{"formula": "BaRh2Ge4S6", "sg": "Pbca, no. 61", "xc": "DFT (r2SCAN)", "rms displacement at 298 K (Ge, a) [Å]": 0.077, "rms displacement at 298 K (Ge, b) [Å]": 0.072, "rms displacement at 298 K (Ge, c) [Å]": 0.076, "rms displacement at 298 K (S, a) [Å]": 0.085, "rms displacement at 298 K (S, b) [Å]": 0.074, "rms displacement at 298 K (S, c) [Å]": 0.087}
{"formula": "Ba2RhO3F", "sg": "P4/nmm, no. 129", "xc": "DFT (r2SCAN)", "rms displacement at 298 K (Ba, c) [Å]": 0.084, "rms displacement at 298 K (Ba, perpendicular to c) [Å]": 0.084, "rms displacement at 298 K (Rh, c) [Å]": 0.081, "rms displacement at 298 K (Rh, perpendicular to c) [Å]": 0.059, "rms displacement at 298 K (O, c) [Å]": 0.099, "rms displacement at 298 K (O, perpendicular to c) [Å]": 0.095}
{"formula": "8H perovskite NaBa4Ru3O12", "xc": "DFT (r2SCAN)", "rms displacement at 298 K (Na, c) [Å]": 0.081, "rms displacement at 298 K (Na, perpendicular to c) [Å]": 0.082, "rms displacement at 298 K (Ba, c) [Å]": 0.098, "rms displacement at 298 K (Ba, perpendicular to c) [Å]": 0.086, "rms displacement at 298 K (Ru, c) [Å]": 0.061, "rms displacement at 298 K (Ru, perpendicular to c) [Å]": 0.062}
{"formula": "LiPr2(CN2)2F3", "sg": "C2/c", "xc": "DFT (r2SCAN)", "rms displacement at 298 K (Li, a) [Å]": 0.155, "rms displacement at 298 K (Li, b) [Å]": 0.149, "rms displacement at 298 K (Li, c) [Å]": 0.209, "rms displacement at 298 K (Pr, a) [Å]": 0.072, "rms displacement at 298 K (Pr, b) [Å]": 0.071, "rms displacement at 298 K (Pr, c) [Å]": 0.073}